First-principles data

Q: What does r²SCAN on HSE06 geometries give for Cr incorporated on the Si sublattice (Cr_Si) in α-quartz silica (P3_221) (charge -1, spin 3/2, about C2 symmetry, nucleus: O with 1 Si at 1.57 Å and 1 Cr at 1.85 Å, 1.85 Å from the atom with the most spin, mean of 2 alike) (remark: in a test radical the isotropic part was over 25% off the all-electron value)?
A: The ¹⁷O hyperfine coupling (Axx + Ayy + Azz)/3 is -11.6 MHz and the ¹⁷O axial hyperfine parameter b with A∥ = a + 2b is -2.23 MHz.

Q: What does r²SCAN ΔSCF on r²SCAN+rVV10 geometries give for a surface Hf atom (bonded to 7 O; 1.8 Å below the adsorbate-free surface's top heavy atom) beside intact adsorbed HfCl4 on hydroxylated (-111) surface of monoclinic HfO2 with 2.3 terminal and 2.3 bridging OH groups per nm² (adsorbate coverage of 0.76 per nm²) (remark: its lab check passed, but had no case like this; partly dissociated, with a bond stretched by over 18%; its calibration, in a metal, may not carry over; at best metastable, as a reacted form is lower; a bond of the surface opens; less sure for a transition metal in a compound)?
A: The Hf 4f7/2 XPS peak position on a binding-energy scale zeroed at the adsorbate-free surface's vacuum level and calibrated with one measured line is 21.32 eV.

Task: estimate the HSE06 on r²SCAN geometries result for an In atom (bonded to 5 O; 3.98 Å from the defect) at interstitial H (charge -1; as a hydroxyl; nearest metals Zn at 2.4 Å, Ga at 2.4 Å, Zn at 2.5 Å, In at 2.7 Å and In at 2.8 Å) in glassy InGaZnO4 (remark: such values missed their lab check, which had only other elements; a learned potential made the glass; metals trap two of the electrons, and in HSE06 such forms are almost never as stable as charge +1).
Answer: ¹¹⁵In C_Q 249 MHz

Q: What does ωB97M-V//ωB97X-D3(BJ) give for the reaction TeCl2(g) → TeCl(g) + Cl(g) (remark: not checked against measurements)?
A: The bond dissociation energy at 0 K is 2.51 eV.

Q: What does r²SCAN ΔSCF on r²SCAN+rVV10 geometries give for a Hf atom (in C11H24HfN3, which has no bond to the surface; bonded to 3 N and 5 C) of reacted HfCp(NMe2)3 (turned into C11H24HfN3 (with H from the slab, with no bond to the surface)) on H-covered Ru(0001) (θ = 1 ML, fcc sites) (adsorbate coverage of 0.99 per nm²) (remark: its lab check passed, but had no case like this; its calibration, in a metal, may not carry over; other products may be lower; the hole is probably overscreened in this small cell; a charge-transfer final state, so the main line may lie higher; less sure for a transition metal in a compound)?
A: The Hf 4f7/2 core-level binding energy relative to EF (calibrated against one experimental peak) is 16.58 eV.

Q: What does DFT (r2SCAN) give for a Si dangling bond (backed by two Ge and one Si) with added O near the interface of HfO2/SiO2 on Si0.75Ge0.25(001) strained to Si (0.6 Å deep in Si0.75Ge0.25 from interface 4, the bottom (001) face of Si0.75Ge0.25 in contact with SiO2) (remark: one site in one model; the site was built around H, so may be tight; a lower structure may be missing; the passivant also bonds to other atoms; not checked against measurements)?
A: The Eb(O) at constant q = -1 (vs. free O atom, Eb > 0 means bound) is 7.77 eV, the binding energy relative to an isolated O atom (positive if bound) with the Fermi level at the valence band maximum of Si0.75Ge0.25 is 7.49 eV, the binding energy relative to an isolated O atom with the Fermi level at midgap of Si0.75Ge0.25 (positive = bound) is 7.77 eV and the O binding energy relative to the gas-phase atom (positive when bound, electron chemical potential at the Si0.75Ge0.25 CBM) is 7.77 eV.

Task: estimate the HSE06-D3//r²SCAN+rVV10 result for SiF4 on mixed F/NH-terminated β-Si3N4(0001), 6.0 F and 6.0 NH per nm² (undissociated, 0.67 molecules/nm²) (remark: not checked against measurements).
Answer: ΔE_ads (negative means binding) -0.32 eV

Q: What does RPBE-D3//r²SCAN+rVV10 give for SiCl4 adsorbed on fluorinated anatase TiO2(001), with 4.7 terminal F per nm² (undissociated, 0.78 molecules/nm²) (remark: not checked against measurements; the real surface's reconstruction is left out)?
A: The ΔE_ads (negative means binding) is -0.41 eV.

Q: What does HSE06 on r²SCAN geometries give for a Zn atom (bonded to 4 O at 1.94 to 2.02 Å) in a-In–Ga–Zn–O with cation ratio In:Ga:Zn = 1:2:1 (non-defective cell, melt-quench realization 3) (remark: such values missed their lab check; a learned potential made the glass; the sign means little, as η is near 1)?
A: The C_Q(⁶⁷Zn) is -16.4 MHz.

Q: What does RPBE give for Mo(110) with Zr in a quarter of its top layer (remark: the added element's arrangement is assumed)?
A: The electron work function is 4.1 eV.

Task: estimate the transition-state theory on rev-vdW-DF2//r²SCAN+rVV10 result for the reaction [C4H9S]* + Ru(tmm)(CO)3 → [C4H9S]Ru(tmm)(CO)2* + CO (Ru(tmm)(CO)3 = tricarbonyl(trimethylenemethane)ruthenium) at a full inhibitor layer of butanethiol (bound by BuSH → C4H9S* + ½ H2; 6.1 per nm²), less one molecule per cell, on pristine Cu(111) (cell footprint 1.48 nm², gas pressure set to 10 Pa) (remark: not checked against measurements; a higher saddle may lie on the way; from a constrained structure, not a true saddle; with estimated vibrations).
Answer: log10 of the site-normalized net reaction rate in s⁻¹ at 150 °C, with competing channels neglected -32.4, log10 of the site-normalized net reaction rate in s⁻¹ at 250 °C, with competing channels neglected -26.3 and log10 of the site-normalized net reaction rate in s⁻¹ at 350 °C, with competing channels neglected -22.2

Q: What does DFT (r2SCAN) give for an In atom (bonded to 5 O and 1 H; to 6 O without the defect; 2.36 Å from the defect) at an O vacancy holding one H (charge -1; as H on metal; the missing O was bonded to 3 In and 1 Ga; nearest metals Ga at 1.3 Å, In at 1.7 Å, In at 2.6 Å, In at 2.6 Å and In at 3.7 Å) in amorphous In-Ga oxide (In:Ga = 3:1) (remark: such values missed their lab check, which had only other elements; a learned potential made the glass; metals trap two of the electrons, and in HSE06 such forms are almost never as stable as charge +1)?
A: The ¹¹⁵In C_Q is 168 MHz and the asymmetry ηQ of the quadrupole coupling tensor is 0.48.

Q: What does PBE0-D3(BJ) give for the gas-phase reaction Al(nBu)Cl2 → AlCl2 + nBu (remark: not checked against measurements)?
A: The ΔH_diss(298 K) of the bond is 323.0 kJ mol⁻¹ and the reaction entropy at 298 K and 1 bar is 195 J/(mol K).

Q: What does RPBE//rev-vdW-DF2 give for the decomposition of chemisorbed or physisorbed CH3CH to surface-bound CH2CH and H on N/Ti-terminated TiN(100) (remark: not checked against measurements)?
A: The energy of reaction with all species adsorbed separately is 0.20 eV.

Q: What does rev-vdW-DF2//r²SCAN+rVV10 give for the reaction Zr* + 4 F* + 3 CH4(g) → ZrF(CH3)3(g) + 3 HF(g) at the added Zr atom (originally bonded to 6 F) on β-ZrF4(100) with one added ZrF4 unit (1.54 nm² supercell) (remark: r2SCAN+rVV10 missed its lab check on which materials etch)?
A: The ΔE_rxn per atom removed (overall reaction) is 8.63 eV.

Task: estimate the transition-state theory on ωB97M-V//r²SCAN+rVV10 result for the reaction In(CH3)3(g) + H* → In(CH3)2* + CH4(g) (exchange with a surface group; the molecule's C atom bonds to the surface group's H atom, and the rest of the molecule stays on the surface) at a surface P atom on H-covered InP(001), 2×2 reconstructed (1 H/dimer, cell area 1.39 nm²) (remark: not checked against measurements).
Answer: log10 of the reaction rate per free site in s⁻¹ from the gas at 1 Torr and 400 °C -2.3, log10 of the reaction rate per free site in s⁻¹ from the gas at 1 Torr and 550 °C -1.8, log10 of the reaction rate per free site in s⁻¹ from the gas at 1 Torr and 700 °C -1.4, log10 of the rate coefficient in s⁻¹ for crossing the barrier out of the adsorbed state at 400 °C 2.6, log10 of the rate coefficient in s⁻¹ for crossing the barrier out of the adsorbed state at 550 °C 4.4 and log10 of the rate coefficient in s⁻¹ for crossing the barrier out of the adsorbed state at 700 °C 5.6